DFT results

crystal & symmetry & case & theory & remark & result \\
\hline
MoN & P31c & Na substituting for Mo (site 1 of 2), 1 in 16 & MACE-MPA-0 (machine-learned potential) & - & substitution energy 1.20 eV \\
AlB2-type MgB2 & P6/mmm & Ru substituting for Mg, 1 in 18 & vdW-DF3-opt1 & - & density of states within about 0.4 eV of the Fermi level 0.235 states/eV per atom \\
Cu3AgSn2S4Se2 & P1, no. 1 & - & TM & doubtful: it includes the strain energy of another functional's geometry & formation energy -0.25 eV/atom \\
CuPtSb & F-43m & (110) surface, 12.9 Å film & r²SCAN & - & surface energy 0.91 J/m2 \\
Mg2LaY2 & Cmcm & (001) surface, 8.2 Å film & HSE & doubtful: it includes the strain energy of another functional's geometry & surface energy 0.92 J/m2 \\
Ru5Pt4 & I4/mmm, no. 139 & - & GGA-PBEsol & - & density of states within about 0.2 eV of the Fermi level 0.875 states/eV per atom \\
CsKNa2Te2 & P-3m1, no. 164 & (10-10) facet, 4.6 Å thin film & mBEEF & - & calculated smallest direct gap 1.255 eV \\
MnAl3 & P42/mnm & - & MVS & - & net magnetic moment 0.25 μB/atom \\
ScIrGa & P-62m, no. 189 & - & r²SCAN & - & formation energy -0.93 eV/atom \\
Sc3Mn2CuPb3 & Amm2, no. 38 & - & GGA-PBEsol & doubtful: the cell and its end members may not have kept one structure & energy of mixing from ScCuPb and ScMnPb in the P-62m structure 13.21 meV/atom \\
V2RhGa & I4/mmm, no. 139 & - & rev-vdW-DF2 & - & density of states within about 0.2 eV of the Fermi level 0.706 states/eV per atom \\
Pd2AgCuIn & R3m, no. 160 & neutral Ag vacancy, 35-site supercell, all Δμ = 0 relative to the elemental phases & r²SCAN & - & formation energy 1.32 eV \\
RuCu3Al6 & P3m1 & - & r²SCAN & - & lattice constant a 4.124 Å; lattice constant c 10.08 Å \\
Sc6PtBi2 & P31m, no. 157 & neutral interstitial Bi, 27 atoms per supercell & r²SCAN & - & density of states within about 0.4 eV of the Fermi level 0.882 states/eV per atom \\
Ta2Nb3VN6 & P-6m2, no. 187 & Sn substituting for Nb (site 2 of 2), 1 in every 12 substituted & PBEsol+DMFT & - & largest lasting moment of a d shell in the paramagnet 0.264 μB; largest instantaneous moment of a d shell 1.752 μB \\
Sc5CoAg4 & P4/mmm & - & GGA-PBEsol & - & density of states within about 0.2 eV of the Fermi level 0.861 states/eV per atom; spin polarisation near the Fermi level -1.96 %; shear modulus (Hill average) 34.03 GPa; Young's modulus (Hill average) 91.35 GPa; elastic constant C11 133.8 GPa; elastic constant C12 67.15 GPa \\